DFT results

Calculations on a 4H-SiC channel with an amorphous Ba<sub>0.5</sub>Zr<sub>0.5</sub>O<sub>1.29</sub>N<sub>0.14</sub> dielectric with dielectric-dependent PBE0 (remark: a learned potential made the glass) yield a computed band gap of the dielectric of 4.475 eV.
Calculations on the ZrTe<sub>2</sub>/1L-GaS junction with r2SCAN+rVV10 with HSE06 band edges (remark: this method failed a lab check: a barrier's change between two contacts, against spectra) yield a Schottky barrier height for electrons of 1.404 eV and a Schottky barrier height for holes of 1.87 eV.